| Crystal | Space group | Case | Theory | Remark | Result |
|---|---|---|---|---|---|
| SiC | F-43m | Pb_Si at the (110) APB, after sliding sideways from the ideal structure, charge 0 | HSE06 on r2SCAN geometries | not checked against measurements; the reference site may not be converged | segregation energy at the site closest to the fault plane (negative = bound) -0.279 eV; E_seg at the most stable site near the fault, negative for binding -0.315 eV |
| baddeleyite-type HfO2 | - | Ag substitutional on Hf, in its lowest form at each charge | HSE | not checked against measurements | relaxation volume at charge -3, Fermi level at the top of the valence band 12.6 Å³; trace of the relaxation volume tensor for q = -3, EF at the CBM 12.4 Å³; strain derivative of the defect formation energy, dE_f/dε, for biaxial tension in the (001) plane, q = -3, EF at the VBM -330 meV/%; dE_f/dε (uniaxial stress ∥ [100], tensile ε > 0, q = -3, EF = E_VBM) -178 meV/% |
| trisilylamine adsorbed on bare Cu(111) | - | coverage 1.14 per nm², intact | vdW-DF2 | the same calculation in r2SCAN+rVV10 missed its lab check | energy of adsorption, negative when adsorption is favorable -0.47 eV |
| gaseous W(OH)3⁺ | - | singlet, cation of: trihydroxotungsten | ωB97X-D3(BJ) | - | zero-point energy EZP 1.063 eV; minimum harmonic frequency ω_min 130 cm^-1; ω_max (harmonic) 3876 cm^-1 |
| low-density non-crystalline InGaZnO4 (mass density 4.75 g/cm³) | - | Ga atom (bonded to 5 O; to 4 O without the defect; 3.69 Å from the defect) at an O vacancy holding one H (charge -1; as H on metal; the missing O was bonded to 2 In and 1 Ga; nearest metals Ga at 1.9 Å, In at 2.0 Å, In at 2.2 Å, Zn at 3.3 Å and Zn at 3.4 Å) | r²SCAN | not checked against measurements; a learned potential made the glass; the structure isn't a minimum in HSE06; metals trap two of the electrons, and in HSE06 such forms are almost never as stable as charge +1; without the cell's charged background, about 0.2 eV higher per unit of positive charge; with the core hole its sign may differ | initial-state Ga 1s core-level shift (CLS) from the mean Ga binding energy in the defect-free film -0.27 eV; initial-state Ga 1s core-level binding energy shift relative to the same atom in the defect-free structure -0.33 eV |
| amorphous Ta2O5 with 4.7 OH/nm² | - | reaction O-H* + MoO2Cl2 → O-MoOCl2(OH)* at a full inhibitor layer of butylphosphonic acid (bound by BuPO3H2 + OH* → PC4H10O3* + H2O; 4.7 per nm²), less one molecule per cell,, 1.27 nm² cell, gas at 10 Pa | transition-state theory on optB88-vdW//r2SCAN+rVV10 | not checked against measurements; a surface atom is drawn up, over an unknown barrier; an unconfirmed saddle; one patch of a glass that a learned potential made; the product can fall back, so it assumes a further step that takes 1 s; the reference layer relaxed to a lower form; the slab has a lower form; with estimated vibrations | base-10 logarithm of the per-site net rate in s⁻¹ at 250 °C, assuming no competing reactions -13.7; base-10 logarithm of the per-site net rate in s⁻¹ at 400 °C, assuming no competing reactions -13.7; base-10 logarithm of the per-site net rate in s⁻¹ at 550 °C, assuming no competing reactions -13.7 |
| amorphous In-Ga-Zn oxide (In:Ga:Zn = 2:3:1) | - | O atom (bonded to 3 Ga; 3.35 Å from the defect) at an O vacancy holding two H (charge 0; as two H on metals; the missing O was bonded to 2 In, 1 Ga and 1 Zn; nearest metals In at 1.8 Å, Ga at 2.1 Å, Zn at 2.4 Å, In at 2.4 Å and In at 3.4 Å) | r²SCAN | not checked against measurements; a learned potential made the glass; with the core hole its sign may differ | initial-state O 1s core-level shift (CLS) from the mean O binding energy in the defect-free film 0.28 eV; initial-state O 1s core-level binding energy shift relative to the same atom in the defect-free structure -0.04 eV |
| gas-phase dissociative electron attachment e⁻ + SiMeCl → SiMe + Cl⁻ | - | - | ωB97M-V//ωB97X-D3(BJ) | not checked against measurements | reaction threshold energy from thermochemistry at 0 K 1.05 eV |
| reaction Rh(MeCp)* → Rh(cyclo[C(CH2)CHCHCHCH])* + H* on Rh(111) | - | - | harmonic transition-state theory on rev-vdW-DF2 | this method missed its lab check on barriers | log10 k_fwd (s⁻¹) at 200 °C 4.9; log10 k_fwd (s⁻¹) at 300 °C 6.2; log10 k_fwd (s⁻¹) at 400 °C 7.1; log10 of the reverse rate constant in s⁻¹ at 300 °C, per site at unit coverages 4.2 |
| SiBr4(ads) on HfSi(210) (Si-term., b < c < a) | - | - | r2SCAN+rVV10//rev-vdW-DF2 | the same calculation in rev-vdW-DF2 missed its lab check | Ead (negative = bound) -0.89 eV; formation energy relative to HBr(g), SiH4(g) and H2(g) -4.02 eV |
| Ta | Im-3m | O trapped at a vacancy, vacancies in equilibrium, under 1 bar of O2, if no compound forms | r2SCAN+rVV10 on rescaled r2SCAN geometries | not checked against measurements; beyond the dilute limit, so only a formal value | common logarithm of the equilibrium O-to-host atom ratio in solid solution at 100 °C 22.9; common logarithm of the equilibrium O-to-host atom ratio in solid solution at 400 °C 11.0; common logarithm of the equilibrium O-to-host atom ratio in solid solution at 800 °C 5.5 |
| diamond cubic Si | Fd-3m | vacancy, net spin 1 μB at charge -1 and 0 μB at charge -2 | DD-r2SCAN | the spin is unsure | mass-weighted structural difference ΔQ = (Σ mi ΔR_i²)^½ between charge states -1 and -2 6.40 amu^½ Å; ΔR_max between charge states -1 and -2 0.84 Å |
| adatom on Mo(110) | - | reaction Mo* + 5 CO(g) → Mo(CO)5(g) at the added Mo atom (originally bonded to 4 Mo), 1.75 nm² cell | rev-vdW-DF2//r2SCAN+rVV10 | not checked against measurements | overall energy of reaction per atom etched -4.15 eV |
| bare TiN(100) | - | reaction Ru(dmbd)(CO)3 → Ru(CO)3* + dmbd* (Ru(dmbd)(CO)3 = tricarbonyl(2,3-dimethylbutadiene)ruthenium) at a full inhibitor layer of acetylacetone (enol) (bound by Hacac → C5H7O2* + ½ H2; 3.4 per nm²), 1.78 nm² cell, gas at 10 Pa | transition-state theory on rev-vdW-DF2//r2SCAN+rVV10 | not checked against measurements; from a constrained structure, not a true saddle; its electronic state is in doubt; with estimated vibrations | log k (base 10, k in s⁻¹) for the surface reaction from the adsorbed state at 250 °C -51.8 |
| a 5-layer stack of WS2 in AbA BcB AbA BcB AbA stacking | - | sites lettered from the bottom, anions in capitals | HSE06 on r2SCAN+rVV10 geometries | not checked against measurements | site-averaged electrostatic potential difference φ_2 − φ_1 (layers indexed bottom to top) -41.2 mV; site-averaged electrostatic potential difference φ_3 − φ_2 (layers indexed bottom to top) 48.8 mV; site-averaged electrostatic potential difference φ_4 − φ_3 (layers indexed bottom to top) -48.8 mV; site-averaged electrostatic potential difference φ_5 − φ_4 (layers indexed bottom to top) 41.2 mV |
| Ir(111), with a quarter layer of O in fcc hollows (2×2) | - | Si atom (in H4NSi3; bonded to H and N, and to O and Ir of the surface) of reacted trisilylamine (split into H4NSi3 (on Ir and O) and 5 × H (on Ir)), coverage 0.98 per nm² | RPBE ΔSCF on r2SCAN+rVV10 geometries | its lab check passed, but had no case like this; other products may be lower | binding energy Eb of the silicon 2p3/2 level with respect to the Fermi energy after calibration to one experimental line 100.38 eV |